First-principles data

TaPd2Al in P4/mmm, No. 123 by PET-OMat-S (machine-learned potential) => shear modulus (Hill average) 73.43 GPa, Young's modulus (Hill average) 193.4 GPa, elastic constant C11 265.1 GPa, elastic constant C12 135.8 GPa, elastic constant C13 134.8 GPa, elastic constant C33 242.1 GPa